Computed values

Substitutional Ga on the Si site at the C-core 30° Shockley partial in SiC (space group F-43m) (Burgers vector 1/6⟨112⟩, line along ⟨110⟩, glide plane (111), core structure: glide set, with its core atoms paired along the line, one defect per 12.3 Å of line) was studied in HSE06 on r²SCAN geometries (remark: the same calculation in r2SCAN missed its lab check in Si), where its Eb to the dislocation (Eb > 0 attractive), EF − E_VBM = 0.53 eV equals 0.84 eV and its Eb to the dislocation (Eb > 0 attractive), EF − E_VBM = 2.23 eV equals 0.46 eV.
Within r2SCAN, substitutional N on the As site at the B-core 90° Shockley partial in BAs (space group F-43m) (Burgers vector 1/6⟨112⟩, line along ⟨110⟩, glide plane (111), core structure: glide set, with the double-period reconstruction, one defect per 13.5 Å of line) (remark: this method missed its lab check in Si; the clean dislocation would itself be charged) is found to have a dislocation binding energy of the defect with charge 0, positive if attractive of 0.99 eV.
Within dielectric-dependent r²SCAN hybrid on r²SCAN geometries, substitutional Si on the P site at the In-core 90° Shockley partial in InP (space group F-43m) (Burgers vector 1/6⟨112⟩, line along ⟨110⟩, glide plane (111), core structure: glide set, with the double-period reconstruction, one defect per 16.7 Å of line) (remark: the same calculation in r2SCAN missed its lab check in Si; includes the potential of a charged line, which depends on the cell) is found to have a binding energy to the dislocation, positive if they attract, Fermi level 64% of the way up the gap, charge +1 at the core and -1 in the bulk of 0.49 eV.
Within HSE06 on r²SCAN geometries, Hf on Si's site at the Frank partial of interstitial type in Si (space group Fd-3m) (Burgers vector 1/3⟨111⟩, line along ⟨110⟩, fault plane (111), core structure: 5/7 ring, with every atom fourfold, one defect per 15.4 Å of line) (remark: the same calculation in r2SCAN missed its lab check) is found to have an Eb to the dislocation (Eb > 0 attractive), EF − E_VBM = 0.19 eV of 2.23 eV and an Eb to the dislocation (Eb > 0 attractive), EF − E_VBM = 0.8 eV of 2.15 eV.
Interstitial Be at the core of the pure screw threading dislocation with b = [0001] in AlN (space group P6_3mc) (Burgers vector [0001], line along [0001], lowest core structure found, one defect per 10.0 Å of line) was studied in HSE06 on r²SCAN geometries (remark: the same calculation in r2SCAN missed its lab check in Si; the core shifts or is rebuilt, so it depends on the defects' spacing), where its Eb to the dislocation (Eb > 0 attractive), EF − E_VBM = 1.8 eV equals 4.00 eV and its Eb to the dislocation (Eb > 0 attractive), EF − E_VBM = 3.94 eV equals 7.39 eV.
Within dielectric-dependent r²SCAN hybrid on r²SCAN geometries, Sn substituting for C at the Lomer dislocation in C (space group Fd-3m) (Burgers vector 1/2⟨110⟩, line along ⟨110⟩, glide plane (001), core structure: 5/7 ring, one defect per 10.1 Å of line) (remark: the same calculation in r2SCAN missed its lab check in Si; the crystal between the cell's cores is strongly sheared) is found to have a dislocation binding energy of the defect with charge 0, positive if attractive of 8.93 eV.
As vacancy at the As-type core of a perfect 60-degree dislocation in GaAs (space group F-43m) (Burgers vector 1/2⟨110⟩, line along ⟨110⟩, glide plane (111), core structure: glide set, with a 5/7 ring and a single period, one defect per 16.0 Å of line) was studied in r2SCAN (remark: this method missed its lab check in Si), where its dislocation binding energy of the defect with charge 0, positive if attractive equals 2.73 eV.
Within PBEsol, substitutional V on the Nb site at the 1/2⟨111⟩ edge dislocation in Nb (space group Im-3m) (Burgers vector 1/2⟨111⟩, line along ⟨112⟩, glide plane (110), one defect per 8.0 Å of line) (remark: the same calculation in r2SCAN missed its lab check in other metals) is found to have an Eb to the dislocation, positive if attractive of 0.48 eV.
Bi on Ge's site at the 90° Shockley partial in Ge (space group Fd-3m) (Burgers vector 1/6⟨112⟩, line along ⟨110⟩, glide plane (111), core structure: glide set, with the double-period reconstruction, one defect per 16.1 Å of line) was studied in HSE06 on r²SCAN geometries (remark: the same calculation in r2SCAN missed its lab check in Si; an electronic state is unsure), where its dislocation binding energy of the defect with charge +1, positive if attractive equals 0.36 eV.
Within RPBE on PBEsol geometries, Cr on W's site at the ⟨100⟩ edge dislocation in W (space group Im-3m) (Burgers vector ⟨100⟩, line along ⟨011⟩, glide plane (011), one defect per 8.9 Å of line) (remark: the same calculation in r2SCAN missed its lab check) is found to have an Eb to the dislocation, positive if attractive of 1.30 eV.
Substitutional O on the Sb site at the Al-core 30° Shockley partial in AlSb (space group F-43m) (Burgers vector 1/6⟨112⟩, line along ⟨110⟩, glide plane (111), core structure: glide set, with its core atoms paired along the line, one defect per 17.5 Å of line) was studied in HSE06 on r²SCAN geometries (remark: the same calculation in r2SCAN missed its lab check in Si; includes the potential of a charged line, which depends on the cell), where its binding energy to the dislocation (positive = attractive) for a mid-gap Fermi level, charge state +1 at the core and -1 in the bulk equals 1.02 eV, its dislocation binding energy of the defect with charge +1, positive if attractive equals 1.33 eV and its dislocation binding energy of the defect with charge -1, positive if attractive equals 0.93 eV.
Ga-site Co at a full basal ⟨a⟩ screw dislocation in GaN (space group P6_3mc) (Burgers vector 1/3⟨11-20⟩, line along ⟨11-20⟩, core structure: shuffle set, in the middle of a six-membered ring, one defect per 12.7 Å of line) was studied in HSE06 on r²SCAN geometries (remark: the same calculation in r2SCAN missed its lab check in Si), where its dislocation binding energy of the defect with charge -1, positive if attractive equals 0.67 eV, its dislocation binding energy of the defect with charge +1, positive if attractive equals 1.09 eV and its dislocation binding energy of the defect with charge 0, positive if attractive equals 0.49 eV.